Ta-site V in amorphous TaC, arithmetic mean over sites; RPBE on r2SCAN geometries (remark: not checked against measurements; a learned potential made the glass; some hops differ from the host atom's; sites were chosen for an easy hop of the host's atom); binding energy with an adjacent tantalum vacancy, positive when binding is favorable -0.14 eV; ΔEa vs Ta self-diffusion, vacancy hop (barrier difference − binding) -0.20 eV
Y_Ta substitutional defect in amorphous Ta50Si20N30, arithmetic mean over sites; PBEsol on r2SCAN geometries (remark: not checked against measurements; a learned potential made the glass; sites were chosen for an easy hop of the host's atom); binding energy with an adjacent tantalum vacancy, positive when binding is favorable 0.76 eV; vacancy exchange barrier with a neighboring Ta vacancy 0.72 eV; ΔEa vs Ta self-diffusion, vacancy hop (barrier difference − binding) -1.80 eV